PBEsol run on orthorhombic BaI2 (remark: doubtful) finished: hole mass (harmonic mean over directions) = 0.856 m_e